At the DFT-r2SCAN level, GaAlAs2 in the P-4m2 structure with 12.5% Zn occupancy of the Al sublattice (1.4×10²¹ cm⁻³) (ordered alloy, periodic dopants in charge state q = 0, undoped lattice parameters from r2SCAN, w/o SOC) (remark: not checked against measurements) shows a shift of the valence band edge on doping (aligned at the host's cores) of 0.163 eV, a spectral weight kept by the valence band edge of 94 %, a share of the valence band edge on Zn of 3.7 %, a shift of the conduction band edge on doping (aligned at the host's cores) of 0.079 eV, a spectral weight kept by the conduction band edge of 99 % and a share of the conduction band edge on Zn of 0.6 %.
At the DFT-r2SCAN level, GaN:Al (P63mc, [Al] = 1.2×10²¹ cm⁻³, 2.78% of Ga sites) (neutral dopants in a periodic supercell, undoped r2SCAN lattice parameters, without SOC) (remark: not checked against measurements) shows a shift of the valence band edge on doping (aligned at the host's cores) of -0.019 eV, a spectral weight kept by the valence band edge of 99 %, a share of the valence band edge on Al of 0.2 %, a shift of the conduction band edge on doping (aligned at the host's cores) of 0.026 eV, a spectral weight kept by the conduction band edge of 100 % and a share of the conduction band edge on Al of 0.5 %.
According to HSE06 on r²SCAN geometries, ZnSe (F-43m) with Cu on 6.25% of the Zn sites (1.4×10²¹ cm⁻³) (periodic array of neutral dopants, at the undoped r2SCAN lattice, no spin-orbit coupling) (remark: not checked against measurements) has a shift of the valence band edge on doping (aligned at the host's cores) of 0.250 eV, a spectral weight kept by the valence band edge of 79 %, a share of the valence band edge on Cu of 15 %, a shift of the conduction band edge on doping (aligned at the host's cores) of 0.075 eV, a spectral weight kept by the conduction band edge of 99 % and a share of the conduction band edge on Cu of 1.8 %.
According to LAK on r²SCAN geometries, P6_3mc GaN with a substitutional Sn_N concentration of 6.1×10²⁰ cm⁻³ (1.39% of N sites) (neutral dopants in a periodic supercell, undoped r2SCAN lattice parameters, without SOC) (remark: not checked against measurements) has a shift of the valence band edge on doping (aligned at the host's cores) of -0.052 eV, a spectral weight kept by the valence band edge of 82 %, a share of the valence band edge on Sn of 0.5 %, a spin splitting of the valence band edge (minority minus majority) of 0.009 eV, a shift of the conduction band edge on doping (aligned at the host's cores) of 0.040 eV and a spectral weight kept by the conduction band edge of 95 %.
At the HSE06 on r²SCAN geometries level, BP:Ge (F-43m, N_Ge = 6.7×10²⁰ cm⁻³, 1.56% of B sites) (neutral dopants in a periodic supercell, undoped r2SCAN lattice parameters, without SOC) (remark: not checked against measurements) shows a shift of the valence band edge on doping (aligned at the host's cores) of -0.017 eV, a spectral weight kept by the valence band edge of 99 %, a share of the valence band edge on Ge of 0.9 %, a shift of the conduction band edge on doping (aligned at the host's cores) of -0.090 eV, a spectral weight kept by the conduction band edge of 97 % and a share of the conduction band edge on Ge of 2.9 %.
At the HSE06 on r²SCAN geometries level, AlSb (F-43m) with Cd on 6.25% of the Al sites (1.1×10²¹ cm⁻³) (periodic array of neutral dopants, at the undoped r2SCAN+rVV10 lattice, no spin-orbit coupling) (remark: not checked against measurements) shows a shift of the valence band edge on doping (aligned at the host's cores) of 0.168 eV, a spectral weight kept by the valence band edge of 91 %, a share of the valence band edge on Cd of 3.2 %, a shift of the conduction band edge on doping (aligned at the host's cores) of 0.082 eV, a spectral weight kept by the conduction band edge of 97 % and a share of the conduction band edge on Cd of 2.3 %.
According to TASK on r²SCAN geometries, SiGe:Zn (F-43m, N_Zn = 3.7×10²⁰ cm⁻³, 1.56% of Ge sites) (ordered alloy, periodic dopants in charge state q = 0, undoped lattice parameters from r2SCAN, w/o SOC) (remark: not checked against measurements) has a shift of the valence band edge on doping (aligned at the host's cores) of 0.191 eV, a spectral weight kept by the valence band edge of 81 %, a share of the valence band edge on Zn of 6.1 %, a shift of the conduction band edge on doping (aligned at the host's cores) of 0.045 eV, a spectral weight kept by the conduction band edge of 99 % and a share of the conduction band edge on Zn of 0.4 %.
At the HSE06 on r²SCAN geometries level, Zn2SnO4 (P4122) with Ta on 12.5% of the Zn sites (3.1×10²¹ cm⁻³) (periodic array of neutral dopants, site beside 6 O, at the undoped r2SCAN lattice, site symmetry 1, no spin-orbit coupling) (remark: not checked against measurements) shows a shift of the valence band edge on doping (aligned at the host's cores) of -0.096 eV, a spectral weight kept by the valence band edge of 65 %, a share of the valence band edge on Ta of 0.4 % and a spin splitting of the valence band edge (minority minus majority) of 0.023 eV.
At the HSE06 on r²SCAN geometries level, rutile-phase GeO2 (space group P42/mnm) with 4.17% of the Ge atoms replaced by Nb (1.5×10²¹ cm⁻³) (neutral dopants in a periodic supercell, undoped r2SCAN lattice parameters, without SOC) (remark: not checked against measurements) shows a shift of the valence band edge on doping (aligned at the host's cores) of -0.013 eV, a spectral weight kept by the valence band edge of 99 %, a share of the valence band edge on Nb of 0.1 %, a spin splitting of the valence band edge (minority minus majority) of -0.003 eV, a shift of the conduction band edge on doping (aligned at the host's cores) of 0.211 eV and a spectral weight kept by the conduction band edge of 93 %.
According to LAK on r²SCAN geometries, Cd-doped 4H-SiC (P6₃mc, 3.0×10²¹ cm⁻³, 6.25% of C sites substituted) (ordered array of neutral impurities on hexagonal (h) sites, 4 nearest-neighbor Si, pure host's r2SCAN lattice, local symmetry 3m, spin-orbit coupling neglected) (remark: not checked against measurements; the structure may be peculiar to so small a cell; another form is close in energy, and other methods may prefer it) has a shift of the valence band edge on doping (aligned at the host's cores) of -0.254 eV, a spectral weight kept by the valence band edge of 71 % and a share of the valence band edge on Cd of 0.3 %.
At the TASK on r²SCAN+rVV10 geometries level, hexagonal 2H-MoSe2 (P63/mmc) with Se sites 2.08% occupied by C (6.7×10²⁰ dopants/cm³) (bulk layered structure, periodically repeated neutral impurities, r2SCAN+rVV10 lattice of the pure host, spin-orbit coupling not included) (remark: not checked against measurements) shows a shift of the valence band edge on doping (aligned at the host's cores) of -0.142 eV, a spectral weight kept by the valence band edge of 80 %, a share of the valence band edge on C of 2.7 %, a shift of the conduction band edge on doping (aligned at the host's cores) of -0.010 eV, a spectral weight kept by the conduction band edge of 90 % and a share of the conduction band edge on C of 1.3 %.
At the TASK on r²SCAN geometries level, rhombohedral (R3m) InGaZnO4 in which 6.25% of the Ga is replaced by La ([La] = 7.7×10²⁰ cm⁻³) (periodically doped crystal, Ga and Zn segregated by layer, neutral dopants, cell held at the pristine r2SCAN size and shape, no spin-orbit interaction) (remark: not checked against measurements) shows a shift of the valence band edge on doping (aligned at the host's cores) of 0.019 eV, a spectral weight kept by the valence band edge of 96 %, a share of the valence band edge on La of 0.1 %, a shift of the conduction band edge on doping (aligned at the host's cores) of 0.093 eV, a spectral weight kept by the conduction band edge of 94 % and a share of the conduction band edge on La of 0.5 %.
At the LAK on r²SCAN geometries level, cubic SrTiO3 (Pm-3m) with Sn on 6.25% of the Ti sites (1.0×10²¹ cm⁻³) (periodic array of neutral dopants, at the undoped r2SCAN lattice, no spin-orbit coupling) (remark: not checked against measurements; forms that distort the whole host were lower) shows a shift of the valence band edge on doping (aligned at the host's cores) of -0.023 eV, a spectral weight kept by the valence band edge of 100 %, a share of the valence band edge on Sn of 0.0 %, a shift of the conduction band edge on doping (aligned at the host's cores) of 0.056 eV, a spectral weight kept by the conduction band edge of 75 % and a share of the conduction band edge on Sn of 0.0 %.
At the LAK on r²SCAN geometries level, InSb (F-43m) with Ge on 6.25% of the Sb sites (9.0×10²⁰ cm⁻³) (periodic array of neutral dopants, at the undoped r2SCAN+rVV10 lattice, no spin-orbit coupling) (remark: not checked against measurements) shows a shift of the valence band edge on doping (aligned at the host's cores) of 0.103 eV, a spectral weight kept by the valence band edge of 99 %, a share of the valence band edge on Ge of 4.7 %, a shift of the conduction band edge on doping (aligned at the host's cores) of 0.036 eV, a spectral weight kept by the conduction band edge of 100 % and a share of the conduction band edge on Ge of 3.1 %.
According to LAK on r²SCAN geometries, rhombohedral (R3m) InGaZnO4 in which 4% of the In is replaced by Ta ([Ta] = 4.9×10²⁰ cm⁻³) (periodically doped crystal, Ga and Zn segregated by layer, neutral dopants, cell held at the pristine r2SCAN size and shape, no spin-orbit interaction) (remark: not checked against measurements) has a shift of the valence band edge on doping (aligned at the host's cores) of 0.009 eV, a spectral weight kept by the valence band edge of 99 %, a share of the valence band edge on Ta of 0.0 %, a shift of the conduction band edge on doping (aligned at the host's cores) of -0.009 eV, a spectral weight kept by the conduction band edge of 99 % and a share of the conduction band edge on Ta of 0.8 %.
According to HSE06 on r²SCAN geometries, CdTe:Br (F-43m, N_Br = 4.5×10²⁰ cm⁻³, 3.12% of Te sites) (periodic dopant array, charge state q = 0, cell fixed to the undoped r2SCAN+rVV10 lattice, no SOC) (remark: not checked against measurements) has a shift of the valence band edge on doping (aligned at the host's cores) of -0.066 eV, a spectral weight kept by the valence band edge of 96 %, a share of the valence band edge on Br of 0.4 %, a shift of the conduction band edge on doping (aligned at the host's cores) of -0.152 eV, a spectral weight kept by the conduction band edge of 96 % and a share of the conduction band edge on Br of 1.2 %.
At the LAK on r²SCAN geometries level, InAs:Al (F-43m, N_Al = 2.8×10²⁰ cm⁻³, 1.56% of In sites) (periodic dopant array, charge state q = 0, cell fixed to the undoped r2SCAN+rVV10 lattice, no SOC) (remark: not checked against measurements) shows a shift of the valence band edge on doping (aligned at the host's cores) of -0.009 eV, a spectral weight kept by the valence band edge of 99 %, a share of the valence band edge on Al of 0.1 %, a shift of the conduction band edge on doping (aligned at the host's cores) of 0.003 eV, a spectral weight kept by the conduction band edge of 100 % and a share of the conduction band edge on Al of 0.5 %.
At the r²SCAN on r²SCAN+rVV10 geometries level, hexagonal 2H-MoSe2 (P63/mmc) with Mo sites 4.17% occupied by W (6.7×10²⁰ dopants/cm³) (bulk layered structure, periodically repeated neutral impurities, r2SCAN+rVV10 lattice of the pure host, spin-orbit coupling not included) (remark: not checked against measurements) shows a shift of the valence band edge on doping (aligned at the host's cores) of 0.001 eV, a spectral weight kept by the valence band edge of 100 %, a share of the valence band edge on W of 2.2 %, a shift of the conduction band edge on doping (aligned at the host's cores) of 0.006 eV, a spectral weight kept by the conduction band edge of 99 % and a share of the conduction band edge on W of 1.1 %.
According to TASK on r²SCAN geometries, AlAs:Be (F-43m, N_Be = 6.8×10²⁰ cm⁻³, 3.12% of Al sites) (neutral dopants in a periodic supercell, undoped r2SCAN lattice parameters, without SOC) (remark: not checked against measurements) has a shift of the valence band edge on doping (aligned at the host's cores) of 0.096 eV, a spectral weight kept by the valence band edge of 98 %, a share of the valence band edge on Be of 0.8 %, a shift of the conduction band edge on doping (aligned at the host's cores) of 0.074 eV, a spectral weight kept by the conduction band edge of 100 % and a share of the conduction band edge on Be of 0.8 %.
According to LAK on r²SCAN geometries, SnO2 (P42/mnm) with I on 2.08% of the O sites (1.1×10²¹ cm⁻³) (periodic array of neutral dopants, at the undoped r2SCAN lattice, site symmetry m, no spin-orbit coupling) (remark: not checked against measurements; another form is close in energy, and other methods may prefer it) has a shift of the valence band edge on doping (aligned at the host's cores) of -0.144 eV, a spectral weight kept by the valence band edge of 62 %, a share of the valence band edge on I of 8.3 %, a shift of the conduction band edge on doping (aligned at the host's cores) of 0.030 eV, a spectral weight kept by the conduction band edge of 95 % and a share of the conduction band edge on I of 2.0 %.
At the HSE06 on r²SCAN geometries level, heavily carbon-doped GaSb (F-43m, 1.1×10²¹ dopant atoms/cm³ on 6.25% of the gallium sites) (periodic dopant array, charge state q = 0, cell fixed to the undoped r2SCAN+rVV10 lattice, no SOC) (remark: not checked against measurements; its carriers are neither clearly free nor bound) shows a shift of the valence band edge on doping (aligned at the host's cores) of -0.060 eV, a spectral weight kept by the valence band edge of 93 % and a share of the valence band edge on C of 1.3 %.
According to DFT-r2SCAN, InAlP2 in the P-4m2 structure with 12.5% Mg occupancy of the In sublattice (1.4×10²¹ cm⁻³) (ordered alloy, periodic dopants in charge state q = 0, undoped lattice parameters from r2SCAN, w/o SOC) (remark: not checked against measurements) has a shift of the valence band edge on doping (aligned at the host's cores) of 0.057 eV, a spectral weight kept by the valence band edge of 97 %, a share of the valence band edge on Mg of 0.7 %, a shift of the conduction band edge on doping (aligned at the host's cores) of 0.108 eV, a spectral weight kept by the conduction band edge of 99 % and a share of the conduction band edge on Mg of 1.1 %.
According to DFT-r2SCAN, cubic SrTiO3:Mo (Pm-3m) with Mo_Ti on 3.7% of Ti sites, 6.2×10²⁰ cm⁻³ (periodic array of neutral dopants, at the undoped r2SCAN lattice, site symmetry 4/mmm, no spin-orbit coupling) (remark: not checked against measurements; another form is close in energy, and other methods may prefer it; its carriers are neither clearly free nor bound) has a shift of the valence band edge on doping (aligned at the host's cores) of -0.032 eV, a spectral weight kept by the valence band edge of 99 %, a share of the valence band edge on Mo of 0.0 % and a spin splitting of the valence band edge (minority minus majority) of 0.001 eV.
According to TASK on r²SCAN geometries, 3C-SiC (F-43m) with Ti on 3.12% of the C sites (1.5×10²¹ cm⁻³) (periodic array of neutral dopants, at the undoped r2SCAN lattice, site symmetry 3m, no spin-orbit coupling) (remark: not checked against measurements) has a shift of the valence band edge on doping (aligned at the host's cores) of -0.254 eV, a spectral weight kept by the valence band edge of 76 % and a share of the valence band edge on Ti of 4.4 %.
According to DFT-r2SCAN, GaAs:Y (F-43m, N_Y = 3.4×10²⁰ cm⁻³, 1.56% of Ga sites) (neutral dopants in a periodic supercell, undoped r2SCAN lattice parameters, without SOC) (remark: not checked against measurements) has a shift of the valence band edge on doping (aligned at the host's cores) of -0.028 eV, a spectral weight kept by the valence band edge of 99 %, a share of the valence band edge on Y of 1.6 %, a shift of the conduction band edge on doping (aligned at the host's cores) of 0.018 eV, a spectral weight kept by the conduction band edge of 95 % and a share of the conduction band edge on Y of 0.1 %.
According to TASK on r²SCAN geometries, GaSb:Si (F-43m, N_Si = 2.7×10²⁰ cm⁻³, 1.56% of Sb sites) (periodic dopant array, charge state q = 0, cell fixed to the undoped r2SCAN+rVV10 lattice, no SOC) (remark: not checked against measurements) has a shift of the valence band edge on doping (aligned at the host's cores) of 0.026 eV, a spectral weight kept by the valence band edge of 99 %, a share of the valence band edge on Si of 0.8 %, a shift of the conduction band edge on doping (aligned at the host's cores) of 0.018 eV, a spectral weight kept by the conduction band edge of 99 % and a share of the conduction band edge on Si of 0.5 %.
According to TASK on r²SCAN geometries, ZnTe (F-43m) with Li on 6.25% of the Zn sites (1.1×10²¹ cm⁻³) (periodic array of neutral dopants, at the undoped r2SCAN+rVV10 lattice, no spin-orbit coupling) (remark: not checked against measurements) has a shift of the valence band edge on doping (aligned at the host's cores) of 0.075 eV, a spectral weight kept by the valence band edge of 98 %, a share of the valence band edge on Li of 0.4 %, a shift of the conduction band edge on doping (aligned at the host's cores) of 0.174 eV, a spectral weight kept by the conduction band edge of 91 % and a share of the conduction band edge on Li of 0.2 %.